## TaTiCo6 (space group Pmm2), +1% biaxial strain in the (001) plane
PET-OMat-S (machine-learned potential) results
V/N: 12 Å³ per atom

## Ti$_3$VMoC$_5$ (space group #8)
HSE06 results
V/N: 10 Å³ per atom

## AgCu$_4$AuSn$_2$ (space group #25)
r2SCAN results
V/N: 16 Å³ per atom

## SrSc2S3O (space group Cmc21)
PBEsol results
V/N: 19 Å³ per atom